IGZO (InGaZnO4) (P2/m, monoclinic), Mn on the Ga site (Mn_Ga), ordered-cation model, N↑ − N↓ equivalent to 3 μB at q = +1 and 4 μB at q = 0 by r2SCAN (remark: from an extrapolated curve; such values missed their lab check) -> reorganization energy in charge state +1, from the optimized geometry of charge state 0 0.99 eV, Huang–Rhys factor on the q = +1 potential energy surface, starting from the q = 0 structure 28
aqueous cleavage of the Si-O bond of Si(OSi(OH)3)2(OH)-OSi(OH)3 (a cluster model of SiO2) by HF2⁻, associative attack at 1 molar etchant, with 3 more water molecules included explicitly by ωB97M-V/SMD//B3LYP-D4 (remark: this method missed its lab check; the change with temperature is unreliable) -> maximum Gibbs energy rise from the reactants or any minimum to a later transition state at 80 °C 56.6 kJ/mol, log10(k_Eyring/s⁻¹) per bond at 80 °C with 1 mol/L etchant 4.5